Relaxed structures from a DFT study of these cases:
- the reaction Ni* + en(g) → Ni(en)* (en = ethylenediamine) at the added Ni atom (originally bonded to 4 Cl) on NiCl2(10-14) with one added NiCl2 unit
- the reaction Ni(en)* + 2 Cl* → NiCl2(en)(g) (en = ethylenediamine) at the added Ni atom (originally bonded to 4 Cl) on NiCl2(10-14) with one added NiCl2 unit
- the reaction Ni* + 2 Cl* → NiCl2(g) at the added Ni atom (originally bonded to 4 Cl) on NiCl2(10-14) with one added NiCl2 unit
- the reaction Ni* + 2 Cl* + en(g) → NiCl2(en)(g) (en = ethylenediamine) at the added Ni atom (originally bonded to 4 Cl) on NiCl2(10-14) with one added NiCl2 unit
- the etch reaction NiCl2(s) + en(g) → NiCl2(en)(g) (en = ethylenediamine) of bulk NiCl2 (R-3m)
- the added Ni atom (originally bonded to 4 Cl) carrying 1 en (en = ethylenediamine) on NiCl2(10-14) with one added NiCl2 unit

They can include metastable forms and reference structures, such as a clean host or a free molecule. Learned potentials proposed many of the starting structures, and made any amorphous part.

A slab (C2Cl50H8N2Ni25, net moment 50 μB), relaxed in r2SCAN+rVV10 with the first 18 atoms held:
87
Lattice="12.4831 0 0 -4.6805 11.5724 0 0 0 30" pbc="T T F"
Cl 9.55 1.821 6
Cl 6.689 3.749 6
Cl 3.828 5.678 6
Cl 0.968 7.607 6
Cl -1.893 9.536 6
Cl 7.73 11.464 6
Cl 4.924 1.132 6.312
Cl 2.064 3.06 6.312
Cl -0.797 4.989 6.312
Cl 8.825 6.918 6.312
Cl 5.965 8.847 6.312
Cl 3.104 10.775 6.312
Ni 7.295 1.563 6.384
Ni 4.435 3.492 6.384
Ni 1.574 5.42 6.384
Ni -1.287 7.349 6.384
Ni 8.336 9.278 6.384
Ni 5.475 11.207 6.384
Cl 2.516 0.646 8.746
Ni 4.865 1.046 8.712
Cl 7.222 1.458 8.703
Ni 2.002 2.974 8.721
Cl 4.363 3.386 8.701
Ni -0.861 4.896 8.729
Cl 1.5 5.312 8.701
Ni 8.764 6.821 8.726
Cl -1.361 7.238 8.702
Cl 3.548 8.356 8.746
Ni 5.902 8.752 8.715
Cl 8.261 9.165 8.7
Cl 0.69 10.286 8.745
Ni 3.043 10.688 8.711
Cl 5.401 11.096 8.7
Cl -0.344 2.574 8.768
Cl 9.273 4.496 8.775
Cl 6.415 6.422 8.76
Ni 2.475 0.58 11.136
Cl 4.815 0.979 11.098
Cl 1.969 2.904 11.116
Cl -0.888 4.838 11.12
Cl 8.718 6.77 11.118
Ni 3.505 8.297 11.134
Cl 5.852 8.695 11.097
Ni 0.646 10.224 11.129
Cl 2.993 10.62 11.095
Cl 0.137 0.163 11.151
Cl 9.772 2.103 11.228
Ni -0.382 2.508 11.171
Ni 9.232 4.428 11.174
Cl 4.003 5.96 11.162
Ni 6.37 6.367 11.152
Cl 1.143 7.885 11.183
Cl -1.709 9.81 11.163
Cl 6.869 4.051 11.263
Ni 0.038 0.03 13.458
Cl 7.336 1.635 13.533
Cl 9.233 4.367 13.546
Ni 3.915 5.887 13.468
Ni 1.093 7.812 13.509
Cl 3.443 8.237 13.546
Ni -1.773 9.708 13.477
Cl 0.593 10.169 13.543
Cl 2.425 0.482 13.568
Ni 9.724 1.985 13.647
Cl -0.398 2.376 13.595
Cl 6.262 6.369 13.568
Ni 6.827 3.999 13.7
Cl 5.585 11.277 13.685
Cl 4.495 3.667 13.815
Cl 1.681 5.619 13.905
Cl -1.156 7.54 13.905
Cl 8.463 9.426 13.868
Ni 7.543 0.695 15.622
H 5.297 1.981 15.615
N 7.15 4.253 15.735
H 7.464 5.219 15.727
Cl 9.413 1.951 16.032
H 7.975 3.695 15.973
N 5.903 1.641 16.364
H 5.147 4.337 16.353
Cl 2.616 10.386 16.635
H 5.432 0.845 16.788
C 6.12 4.095 16.786
C 6.094 2.702 17.382
H 6.306 4.795 17.604
H 7.027 2.492 17.911
H 5.283 2.672 18.114

A slab (C2Cl50H8N2Ni25, net moment 50 μB), relaxed in r2SCAN+rVV10 with the first 18 atoms held:
87
Lattice="12.4831 0 0 -4.6805 11.5724 0 0 0 30" pbc="T T F"
Cl 9.55 1.821 6
Cl 6.689 3.749 6
Cl 3.828 5.678 6
Cl 0.968 7.607 6
Cl -1.893 9.536 6
Cl 7.73 11.464 6
Cl 4.924 1.132 6.312
Cl 2.064 3.06 6.312
Cl -0.797 4.989 6.312
Cl 8.825 6.918 6.312
Cl 5.965 8.847 6.312
Cl 3.104 10.775 6.312
Ni 7.295 1.563 6.384
Ni 4.435 3.492 6.384
Ni 1.574 5.42 6.384
Ni -1.287 7.349 6.384
Ni 8.336 9.278 6.384
Ni 5.475 11.207 6.384
Ni 4.863 1.05 8.716
Cl 7.224 1.465 8.702
Ni 1.998 2.968 8.719
Cl 4.358 3.389 8.701
Ni -0.861 4.892 8.721
Cl 1.499 5.307 8.702
Ni 8.769 6.826 8.717
Cl -1.355 7.237 8.701
Ni 5.913 8.769 8.716
Cl 8.269 9.172 8.701
Cl 0.703 10.294 8.749
Ni 3.053 10.701 8.717
Cl 5.409 11.11 8.703
Cl 2.509 0.644 8.76
Cl -0.355 2.558 8.763
Cl 9.275 4.494 8.769
Cl 6.414 6.434 8.754
Cl 3.56 8.367 8.755
Cl 4.822 0.988 11.102
Ni -0.404 2.484 11.141
Cl 1.957 2.909 11.112
Cl -0.891 4.832 11.11
Ni 6.382 6.382 11.138
Cl 8.726 6.771 11.098
Ni 3.526 8.318 11.135
Cl 5.867 8.705 11.105
Ni 0.664 10.24 11.132
Cl 3.008 10.638 11.107
Ni 2.463 0.574 11.154
Cl 6.854 4.044 11.187
Ni 9.233 4.432 11.17
Cl 4.014 5.969 11.18
Cl 1.17 7.892 11.172
Cl -1.678 9.804 11.152
Cl 0.128 0.177 11.275
Cl 9.74 2.12 11.292
Cl 2.49 0.469 13.55
Ni 6.819 3.961 13.504
Ni 3.981 5.909 13.487
Ni 1.108 7.838 13.483
Ni -1.762 9.68 13.461
Cl -0.383 2.504 13.587
Cl 9.15 4.451 13.551
Cl 6.318 6.325 13.561
Cl 3.47 8.246 13.563
Cl 0.616 10.155 13.555
Ni 0.072 0.011 13.739
Ni 9.675 2.06 13.774
Cl 8.494 9.337 13.755
Cl 5.57 11.373 13.79
Cl 7.357 1.792 13.899
Cl 1.71 5.633 13.886
Cl -1.117 7.511 13.902
Cl 4.54 3.727 13.971
H 2.187 2.355 15.262
H 1.734 3.907 15.422
N 1.68 2.992 15.874
Cl 0.304 0.163 16.105
Ni -0.245 2.365 16.056
Cl 9.98 2.414 16.121
C 2.29 3.027 17.212
H 3.202 3.627 17.233
H 2.552 2.002 17.485
H 1.004 4.602 17.914
N 0.03 2.764 18.052
C 1.259 3.575 18.185
H 0.136 1.859 18.5
H -0.777 3.218 18.465
H 1.648 3.579 19.206

A slab (C2Cl50H8N2Ni25, net moment 50 μB), relaxed in r2SCAN+rVV10 with the first 18 atoms held:
87
Lattice="12.4831 0 0 -4.6805 11.5724 0 0 0 30" pbc="T T F"
Cl 9.55 1.821 6
Cl 6.689 3.749 6
Cl 3.828 5.678 6
Cl 0.968 7.607 6
Cl -1.893 9.536 6
Cl 7.73 11.464 6
Cl 4.924 1.132 6.312
Cl 2.064 3.06 6.312
Cl -0.797 4.989 6.312
Cl 8.825 6.918 6.312
Cl 5.965 8.847 6.312
Cl 3.104 10.775 6.312
Ni 7.295 1.563 6.384
Ni 4.435 3.492 6.384
Ni 1.574 5.42 6.384
Ni -1.287 7.349 6.384
Ni 8.336 9.278 6.384
Ni 5.475 11.207 6.384
Ni 4.862 1.044 8.714
Cl 7.224 1.458 8.701
Ni 1.995 2.969 8.732
Cl 4.357 3.384 8.7
Ni -0.859 4.893 8.735
Cl 1.499 5.31 8.703
Cl 6.412 6.436 8.743
Ni 8.768 6.826 8.718
Cl -1.358 7.237 8.701
Cl 3.555 8.358 8.74
Ni 5.909 8.765 8.708
Cl 8.265 9.17 8.702
Cl 0.703 10.286 8.741
Ni 3.05 10.694 8.709
Cl 5.406 11.103 8.704
Cl 2.511 0.646 8.757
Cl -0.348 2.573 8.784
Cl 9.277 4.501 8.766
Cl 4.829 0.971 11.097
Cl 1.969 2.907 11.125
Cl 6.848 4.05 11.133
Cl -0.907 4.846 11.129
Ni 6.365 6.37 11.126
Cl 8.709 6.767 11.109
Ni 3.511 8.294 11.114
Cl 5.851 8.689 11.103
Cl -1.679 9.797 11.13
Ni 0.659 10.22 11.123
Cl 3.003 10.611 11.101
Cl 0.14 0.179 11.238
Ni 2.476 0.576 11.151
Cl 9.73 2.126 11.24
Ni -0.398 2.503 11.203
Ni 9.225 4.436 11.168
Cl 3.999 5.958 11.15
Cl 1.163 7.869 11.156
Ni 6.756 3.887 13.433
Ni -1.761 9.671 13.435
Ni 3.914 5.814 13.454
Ni 1.061 7.753 13.463
Cl 0.609 10.101 13.55
Cl 2.502 0.447 13.551
Cl -0.446 2.432 13.574
Cl 9.092 4.387 13.577
Cl 6.264 6.277 13.569
Cl 3.444 8.197 13.572
Cl 5.535 11.291 13.61
Ni 0.138 0.087 13.661
Cl 7.295 1.691 13.657
Ni 9.62 2.041 13.673
Cl 8.457 9.347 13.651
Cl 4.498 3.637 13.839
Cl 1.672 5.577 13.874
Cl -1.177 7.487 13.869
H 6.684 9.04 15.295
H 5.079 8.816 15.472
N 5.891 9.257 15.901
Cl 0.176 0.096 16.031
Cl 9.635 1.889 16.036
Ni 5.719 11.304 15.965
C 6.122 8.769 17.269
H 5.934 7.698 17.371
H 7.172 8.952 17.507
H 4.183 9.37 17.985
N 5.484 10.997 17.991
C 5.234 9.56 18.216
H 9.436 0.011 18.382
H 6.365 11.288 18.405
H 5.409 9.261 19.253

A slab (C2Cl50H8N2Ni25, net moment 50 μB), relaxed in r2SCAN+rVV10 with the first 18 atoms held:
87
Lattice="12.4831 0 0 -4.6805 11.5724 0 0 0 30" pbc="T T F"
Cl 9.55 1.821 6
Cl 6.689 3.749 6
Cl 3.828 5.678 6
Cl 0.968 7.607 6
Cl -1.893 9.536 6
Cl 7.73 11.464 6
Cl 4.924 1.132 6.312
Cl 2.064 3.06 6.312
Cl -0.797 4.989 6.312
Cl 8.825 6.918 6.312
Cl 5.965 8.847 6.312
Cl 3.104 10.775 6.312
Ni 7.295 1.563 6.384
Ni 4.435 3.492 6.384
Ni 1.574 5.42 6.384
Ni -1.287 7.349 6.384
Ni 8.336 9.278 6.384
Ni 5.475 11.207 6.384
Ni 4.862 1.042 8.712
Cl 7.227 1.456 8.702
Ni 1.994 2.968 8.728
Cl 4.358 3.38 8.7
Ni -0.861 4.894 8.731
Cl 1.499 5.311 8.703
Cl 6.409 6.437 8.743
Ni 8.767 6.825 8.715
Cl -1.358 7.239 8.701
Cl 3.555 8.358 8.738
Ni 5.909 8.765 8.708
Cl 8.263 9.17 8.703
Cl 0.701 10.285 8.74
Ni 3.049 10.693 8.707
Cl 5.408 11.099 8.704
Cl 2.507 0.643 8.753
Cl -0.352 2.571 8.784
Cl 9.274 4.499 8.761
Ni 2.474 0.572 11.145
Cl 4.823 0.969 11.094
Cl 1.967 2.906 11.119
Cl 6.847 4.048 11.133
Cl -0.912 4.845 11.124
Ni 6.366 6.369 11.126
Cl 8.708 6.764 11.104
Ni 3.51 8.291 11.113
Cl 5.849 8.689 11.104
Cl -1.679 9.789 11.122
Ni 0.657 10.216 11.121
Cl 3.003 10.607 11.098
Cl 0.14 0.177 11.232
Cl 9.725 2.124 11.239
Ni -0.403 2.501 11.2
Ni 9.223 4.433 11.166
Cl 4.001 5.956 11.15
Cl 1.164 7.864 11.151
Ni 6.757 3.889 13.435
Ni -1.761 9.666 13.426
Cl 2.497 0.439 13.543
Ni 3.915 5.817 13.457
Ni 1.06 7.751 13.459
Cl 0.61 10.098 13.544
Cl -0.447 2.432 13.569
Cl 9.091 4.382 13.579
Cl 6.267 6.278 13.569
Cl 3.444 8.195 13.572
Cl 8.457 9.338 13.639
Cl 5.536 11.285 13.599
Ni 0.133 0.081 13.653
Cl 7.288 1.689 13.655
Ni 9.617 2.032 13.671
Cl 4.501 3.645 13.849
Cl 1.672 5.575 13.869
Cl -1.177 7.482 13.859
H 6.677 9.028 15.253
H 5.078 8.799 15.475
N 5.9 9.242 15.881
Cl 0.179 0.091 16.02
Cl 9.633 1.872 16.033
Ni 5.721 11.288 15.956
C 6.173 8.753 17.241
H 6.006 7.678 17.342
H 7.226 8.954 17.452
H 4.242 9.313 18.011
N 5.509 10.968 17.985
C 5.295 9.524 18.213
H 6.389 11.278 18.386
H 4.773 11.535 18.392
H 5.506 9.227 19.244
